molybdenum (space group Im3̄m), exchange of a solute Sb atom with a neighboring Mo vacancy, jump vector (0.5, 0.5, 0.5) in fractional coordinates, jump length 2.73 Å
functional: RPBE + a wind-force scattering model
remark: the same calculation in r2SCAN missed its lab check; its sign is often wrong in transition metals
electron-wind coefficient K, the wind's effective charge times the resistivity (negative if pushed along the electron flow) (current along the jump): 78 μΩ cm

ScNiSn (space group Pnma), DFT-r2SCAN optimised structure, b0 < a0 < c0
functional: LAK
ballistic conductance per area (across the (111) plane): 0.451 ×10¹⁵ S/m²

interstitial H in amorphous InGaZnO4 (cooled at 270 K/ps), charge +1, as a hydroxyl whose O is bonded to In at 2.12 Å, Zn at 2.17 Å, In at 2.37 Å, with the next O 2.2 Å from H
functional: DFT (r2SCAN)
remark: a learned potential made the glass; this method's wavenumbers just missed their lab check
harmonic O-H stretch wavenumber: 3610 cm-1
O-H bond length: 0.973 Å

a free-standing (10-10) film of 6 cation layers cut from wurtzite (P63mc) GaN, 2×1 cell, with 2 NH3 taken up on each face per 33 Å² cell
functional: PBEsol on r²SCAN+rVV10 geometries
remark: not checked against measurements
surface energy (mean of both faces, relative to the crystal and free NH3 at 0 K): -0.09 J/m2
energy relative to the bulk wurtzite (P63mc) phase and free NH3 at 0 K: -15.4 meV per cation
energy change from the bare film (per NH3 taken up, negative if favorable): -1.919 eV

amorphous Ga₂O₃, O atom (bonded to 3 Ga; 2.91 Å from the defect) at interstitial H (charge -1; as H on metal; nearest metals Ga at 1.6 Å, Ga at 2.1 Å, Ga at 2.8 Å, Ga at 2.8 Å and Ga at 3.5 Å)
functional: LAK on r²SCAN geometries
remark: such values missed their lab check; a learned potential made the glass; usually not the lowest form at this charge
quadrupole coupling C_Q of ¹⁷O: 4.54 MHz

second transition state in the aqueous cleavage of the Si-Si bond of Si(BH3⁻)(SiH3)(OH)-SiH3 (a cluster model of silicon with boron) by F⁻, 3 further explicit waters, etchant at 1 mol/L, direct path with no adduct; at this point: H transfer
functional: ωB97M-V/SMD//B3LYP-D4
remark: continuum solvation is poor at so high a charge
intrinsic atomic orbital charge on the central Si: 1.22 e
intrinsic atomic orbital charge on the leaving Si: -0.01 e

zinc-blende InP (space group F-43m), Sn on P's site, charge -1, no free-carrier scattering, 1e20 defects/cm³
functional: r²SCAN + T-matrix and Boltzmann transport
remark: this method missed its lab check on dopants that give free carriers; the defect's scattering is probably a little low
mean phonon-defect scattering rate (0.5 THz): 0.058 ns⁻¹
mean phonon-defect scattering rate (1 THz): 2.2 ns⁻¹
mean phonon-defect scattering rate (1.5 THz): 100 ns⁻¹
mean phonon-defect scattering rate (2 THz): 66 ns⁻¹
mean phonon-defect scattering rate (3 THz): 45 ns⁻¹

SiFI₃* → SiFI₂* + I* on Ru/Si-terminated RuSi(110) with the CsCl structure
functional: rev-vdW-DF2
remark: this method missed its lab check; the saddle is mainly another motion than the bond's breaking
activation barrier from the adsorbed reactant: 0.04 eV
energy of the transition state relative to the gas-phase reactant: -1.08 eV

amorphous InZnO_x (In/Zn = 1/1), In atom (bonded to 5 O; 2.98 Å from the defect) at interstitial H (charge +1; as a hydroxyl; nearest metals Zn at 2.2 Å, Zn at 2.4 Å, Zn at 2.5 Å, In at 2.6 Å and In at 2.7 Å)
functional: DFT (r2SCAN)
remark: such values missed their lab check, which had only other elements; a learned potential made the glass; includes a lasting rearrangement of the glass
quadrupole coupling C_Q of ¹¹⁵In: -356 MHz
field-gradient asymmetry η: 0.80

tetragonal Hf₀.₇₅Zr₀.₂₅O₂ (P42/nmc) whose O sites are 3.12% vacant, uncompensated, stress-free, Hf₂₄Zr₈O₆₂ SQS supercell, one configuration
functional: DFT-PBEsol
remark: not checked against measurements
shortest edge of the pseudocubic cell: 5.044 Å
middle edge of the pseudocubic cell: 5.050 Å
longest edge of the pseudocubic cell: 5.157 Å

bare W(110) surface, surface W atom (bonded to 10 W, and to Sn of the adsorbate; level with the adsorbate-free surface's top heavy atom) beside reacted Sn(NMe2)4 (split into C4H12N2Sn (on W) and 2 × C2H6N (on W)), at a coverage of 0.88/nm²
functional: r²SCAN on r²SCAN+rVV10 geometries
remark: other products may be lower
Bader charge of W (ground state): -0.04 e
Bader charge of W (with the core hole, counting its charge): -0.66 e

Au₅Sn (space group R32), geometry optimized at the r²SCAN level
functional: r²SCAN + SOC
product ρλ of resistivity and mean free path (constant mean free path, along a): 11.5 ×10⁻¹⁶ Ω m²
product ρλ of resistivity and mean free path (constant mean free path, along c): 16.0 ×10⁻¹⁶ Ω m²
product ρλ of resistivity and mean free path (constant mean free path, from the conductivity's mean over directions): 12.7 ×10⁻¹⁶ Ω m²

gas-phase abstraction Ir(EtCp)(chd) + OH → Ir(cyclo[C(CHCH3)CHCHCHCH])(chd) + H2O, chd: 1,3-cyclohexadiene
functional: transition-state theory with Eckart tunneling on ωB97M-V//ωB97X-D3(BJ)
remark: not checked against measurements; overstated, as the saddle lies below the reactants
log10 of the reaction probability per collision (100 °C, high-pressure limit): -2.6
log10 of the reaction probability per collision (200 °C, high-pressure limit): -3.0
log10 of the reaction probability per collision (300 °C, high-pressure limit): -3.2
log10 of the reaction probability per collision (400 °C, high-pressure limit): -3.3

the reaction PO* → O* + P* on Al-terminated Al3Ti(110)
functional: rev-vdW-DF2
remark: the saddle is mainly another motion than the bond's breaking
O-P distance in the transition state (breaking bond): 1.78 Å
magnitude of the transition state's imaginary frequency (rigid slab): 146 cm-1
net Bader charge on the adsorbate in the transition state: -2.24 e
zero-point correction to the forward barrier: -0.02 eV

RuAl (space group Pm-3m), off-center F on Ru's site
functional: DFT-PBEsol
remark: not checked against measurements
formation energy relative to that of F's most stable site (extreme Ru-rich limit, where a native defect costs no energy): 0.00 eV
formation energy relative to that of F's most stable site (extreme Al-rich limit, where a native defect costs no energy): 0.00 eV
formation energy relative to that of F's most stable site (chemical potentials midway between their two extremes): 0.00 eV

SiH3(NMe2) adsorbed on bare monoclinic HfO2(-111), coverage 0.76 per nm², intact
functional: RPA+rSE@PBEsol//r²SCAN+rVV10
remark: not checked against measurements
adsorption energy (negative if bound): -1.84 eV

titanium (space group P6₃/mmc), migration of the nitrogen interstitial
functional: DFT (r2SCAN)
remark: this method missed its lab check on diffusivities
migration barrier for diffusion along [001] (without zero-point energy): 2.48 eV
migration barrier for diffusion along [001] (with zero-point energy): 2.45 eV

the gas-phase dissociative ionization e⁻ + GeClI3 → GeClI2⁺ + I + 2 e⁻
functional: ωB97M-V//ωB97X-D3(BJ)
remark: not checked against measurements
thermochemical threshold energy at 0 K: 10.14 eV

beta-Si3N4 (space group P63/m), Tc on Si's site, charge -1, atom: Si with 4 N at 1.66 to 1.76 Å, 3.0 Å from the defect
functional: HSE06 ΔSCF on r²SCAN geometries
remark: such values missed their lab check; the frozen core may make Si's shifts 10 to 20% too large
core-level Si 2p binding-energy shift (relative to the perfect crystal): -0.99 eV

Cu2O(100) with 5.6 bridging OH per nm² (a model of copper's native oxide), reaction Ru(EtCp)2 → C14H17Ru* + H* (by C-H scission, and then H2O leaves to the gas; Ru(EtCp)2 = bis(ethylcyclopentadienyl)ruthenium) at a full inhibitor layer of acetylacetone (enol) (bound by Hacac + OH* → C5H7O2* + H2O; 2.8 per nm²), less one molecule per cell,, 1.43 nm² cell
functional: HSE06-D3(BJ)//r²SCAN+rVV10
remark: not checked against measurements
transition-state energy (relative to the separated reactants): 0.58 eV
activation barrier (from the adsorbed state): 1.62 eV
shift of the transition-state energy by the inhibitor (inhibited less uninhibited surface, each at its best site): 0.13 eV
reaction energy (from the separated reactants to the adsorbed products): -0.39 eV
reaction energy (from the separated reactants to the separated products): -0.24 eV

gaseous Rh(OAc), name: (acetato)rhodium
functional: PBE0-D3(BJ)//ωB97X-D3(BJ)
remark: the singlet is spin-contaminated, so the true gap may differ much
electronic energy of the singlet relative to the triplet: 0.27 eV

dissociation of adsorbed CH₃CO into adsorbed CH₂CO and H on Ir(211)
functional: RPBE//rev-vdW-DF2
remark: not checked against measurements
reaction energy (each species adsorbed separately): 0.13 eV

amorphous In-Ga-Zn oxide (In:Ga:Zn = 3:1:1), 42 In atoms, defect-free, quenched sample 3
functional: DFT (r2SCAN)
remark: not checked against measurements; a learned potential made the glass
standard deviation over atoms of the initial-state In 1s shift: 0.25 eV
lowest initial-state In 1s binding-energy shift (relative to their mean): -0.52 eV
highest initial-state In 1s binding-energy shift (relative to their mean): 0.51 eV

dissociation of adsorbed CH₃CC into adsorbed CH₂CC and H on Cu(111)
functional: harmonic transition-state theory on rev-vdW-DF2
remark: this method missed its lab check on barriers
log10 of the forward rate constant in s⁻¹ (200 °C): -1.0
log10 of the forward rate constant in s⁻¹ (300 °C): 1.3
log10 of the forward rate constant in s⁻¹ (400 °C): 2.9
log10 of the backward rate constant in s⁻¹ (300 °C, per site at unit coverages): 7.6